DFT results

rhombohedral Ba₆AsP₃ (R3, #146) was studied in r²SCAN+rVV10 and r²SCAN, where its longitudinal piezoelectric e constant maximised over direction equals 0.12 C/m2, its maximum longitudinal piezoelectric strain coefficient equals 5.4 pC/N, its largest piezoelectric shear constant d equals 6.0 pC/N, its unsigned hydrostatic piezo coefficient dh equals 2.6 pC/N, its largest longitudinal piezoelectric voltage constant equals 35.9 mV m/N and its maximum piezoelectric coupling k² for the thickness mode equals 0.3 %. rhombohedral HoNaSe₂ (R3̄m, #166) (calculated at 600 K) was studied in r²SCAN+rVV10, where its phonon thermal conductivity equals 1.8 W m⁻¹ K⁻¹, its isotope-pure lattice thermal conductivity (LTC) equals 1.8 W m⁻¹ K⁻¹, its lattice thermal conductivity at a grain size of 100 nm equals 1.6 W m⁻¹ K⁻¹, its lattice thermal diffusivity equals 1.1 mm²/s, its volumetric specific heat at constant volume equals 1.66 MJ/(m³ K) and its heat-capacity-weighted mean anharmonic linewidth relative to frequency (%) equals 4.4. Within r2SCAN, monoclinic MnCo₂Se₄ (C2/m, #12) (calculated at 600 K) is found to have a frequency at 50% cumulative lattice thermal conductivity for 100 nm grains of 73 cm^-1 and a frequency at 90% cumulative lattice thermal conductivity for 100 nm grains of 146 cm^-1. Within r2SCAN, Sr2MgMoO6 (P21/c) (at 600 K) is found to have a frequency at 50% cumulative lattice thermal conductivity for 100 nm grains of 109 cm^-1 and a frequency at 90% cumulative lattice thermal conductivity for 100 nm grains of 392 cm^-1.